Task: estimate the harmonic transition-state theory on RPBE//rev-vdW-DF2 result for the elementary step cyclo[CH2CH2CH2CH2CH2CH]* → cyclo[CH2CH2CH2CH2CHCH]* + H* on the Cu(111) surface.
Answer: lg(k_fwd/s⁻¹) at 200 °C 5.3, lg(k_fwd/s⁻¹) at 300 °C 6.8, lg(k_fwd/s⁻¹) at 400 °C 7.8 and base-10 logarithm of the per-site reverse rate constant in s⁻¹ at 300 °C and unit coverages 3.7

Task: estimate the r2SCAN with HSE06 band edges result for arsenic on the gallium site (As_Ga) in α-Ga2O3 (optimal growth conditions for doping, As at -0.86 eV and Ga at -2.88 eV on a chemical-potential scale where the pure elements are 0) (remark: not checked against measurements).
Answer: charge-state +2 formation energy (EF at the VB maximum) -4.70 eV, charge-state +1 formation energy (EF at the VB maximum) -0.96 eV, charge-state 0 formation energy (EF at the VB maximum) 2.18 eV and E_form (EF at midgap) -0.06 eV

Task: estimate the scalar-relativistic LDA result for an isolated O⁰–Si⁰ atom pair (CM-frame energies, classical scattering off the repulsive wall of the lowest electronic state found) (remark: not checked against measurements).
Answer: momentum-transfer cross section at 100 eV 2.00 Å², momentum-transfer cross section at 300 eV 1.05 Å², momentum-transfer cross section at 1000 eV 0.439 Å² and momentum-transfer cross section at 3000 eV 0.173 Å²

Q: What does PBE0-D3(BJ) give for the gas-phase reaction BEtCl2 → BEtCl + Cl?
A: The B-L bond length in the reactant (L = leaving ligand, bound through Cl) is 1.754 Å, the summed Wiberg-Mayer bond order to the departing ligand is 1.21, the relaxed force constant of the cleaved bond, before cleavage is 336 N/m, the sum of Bader atomic charges over the leaving ligand in the reactant is -0.71 e and the De (frozen fragment geometries) is 512 kJ mol⁻¹.

Task: estimate the RPBE//rev-vdW-DF2 result for CH2NH2 adsorbed on the Al-terminated RuAl(100) surface (remark: the same calculation in rev-vdW-DF2 missed its lab check).
Answer: reaction energy to form it from the gases CH4, NH3 and H2 0.77 eV

Q: What does ωB97M-V//ωB97X-D3(BJ) give for the gas-phase dissociative ionization e⁻ + AlMe3(OMe2) → AlMe3⁺ + Me2O + 2 e⁻ (remark: not checked against measurements)?
A: The thermodynamic energy threshold E_thr at 0 K is 9.73 eV.

Q: What does rev-vdW-DF2//r2SCAN+rVV10 give for the reaction [C4H11O2Si]* + Ru(tmm)(CO)3 → [C4H11O2Si]Ru(tmm)(CO)2* + CO (Ru(tmm)(CO)3 = tricarbonyl(trimethylenemethane)ruthenium) at a full inhibitor layer of butyltrihydroxysilane (bound by Si(nBu)(OH)3 + H* → SiC4H11O2* + H2O; 2.8 per nm²) on a-SiO2 with a surface OH coverage of 4.1 per nm² (simulation cell cross-section 1.45 nm²) (remark: not checked against measurements; an unconfirmed saddle; one patch of a glass that a learned potential made; the slab has a lower form)?
A: The transition-state energy relative to the separated reactants is 1.08 eV and the ΔE‡ (from the adsorbed state) is 1.67 eV.

Task: estimate the optB88-vdW//rev-vdW-DF2 result for SiF2N(CH3)2* → N(CH3)2* + SiF2* on Si-terminated PtSi(011) (b < a < c) (remark: not checked against measurements).
Answer: surface reaction energy ΔE, each adsorbate in its own cell 0.22 eV

Task: estimate the ωB97M-V//ωB97X-D3(BJ) result for the gas-phase dissociation GaCl(OEt) → GaCl + OEt (remark: not checked against measurements; a structure keeps a stray imaginary mode).
Answer: dissociation energy at 0 K 1.33 eV

Task: estimate the PBE0-D3(BJ)//ωB97X-D3(BJ) result for H-atom loss on electron ionization of gaseous GeH3Cl (products: GeH2Cl⁺ + H + 2 e⁻) (remark: not checked against measurements).
Answer: thermodynamic energy threshold E_thr at 0 K 11.39 eV

Task: estimate the HISS result for ruthenium on the aluminum site (Ru_Al) in 2H-AlN (M_tot = 1 μ_B at q = +2, M_tot = 0 μ_B at q = +1) (remark: such barriers missed their lab check, and real ones can be far lower).
Answer: nonradiative hole capture barrier in the Marcus approximation, charge state +1 before capture 0.06 eV

Q: What does r2SCAN on r2SCAN+rVV10 geometries give for a surface Ir atom (bonded to O and 9 Ir, and to Co of the adsorbate; 1.1 Å below the adsorbate-free surface's top heavy atom) beside reacted CoCp(CO)2 (split into C6H5CoO (on Ir) and CO (on Ir)) on Ir(111) surface with a 1/4 ML (2×2) oxygen overlayer in fcc hollow sites (surface concentration Γ = 0.98 nm⁻²) (remark: other products may be lower)?
A: The Bader charge on Ir in the ground state is 0.14 e and the q_Bader(Ir) with the core hole (hole charge included) is -0.03 e.